Simulation summary

bare 4H-SiC(11-20) was studied in HSE06//r²SCAN+rVV10 (remark: a thin slab's edges, which may be those of its other face), where its vacuum-aligned VBM energy equals -5.95 eV and its conduction band minimum relative to the vacuum level equals -4.39 eV.

Within HSE06 at r²SCAN's lattice, B substituting for Mg paired with H at an interstitial site (B_Mg–H_i) in rock-salt MgO (trigonal C_3v center, charge q = 0) is found to have a boron–hydrogen bond distance in the defect center of 1.141 Å.